Formula, Symmetry, Case, Method, Vacuum work function [eV]
CaZnIn₄, -, "film with its surfaces parallel to the (110) planes, about 13 Å thick (on the ordered crystal's own axes), with Sr for the outermost Ca", DFT-HSE06, 3.37
BaLa₄, I4/mmm, "(101) slab, 3.7 Å film", TASK, 2.29
V₃Al, P4/mmm, "(110) slab, 10.8 Å film", DFT-r2SCAN, 4.75
Ti₄CuGa₅, P4/m, "(110) slab, 4.4 Å film", DFT-PBEsol, 3.82